rock-salt cerium monoxide, (001) facet, 12.3 Å thick layer | HSE | calculated band gap Eg: 0.00 eV
Ga₇Cu₂Sr₃ in C2/m, (100) facet, 13.7 Å thick layer | optB88-vdW | calculated band gap Eg: 0.00 eV
RbBrF₆ (rubidium hexafluorobromate(V)) in R3̄m, (112̄0) facet, 11.7 Å thick layer | TASK | calculated band gap Eg: 4.64 eV
AuKS₃ in C2/c, (001) facet, 3.4 Å thick layer | GGA-PBEsol | calculated band gap Eg: 2.21 eV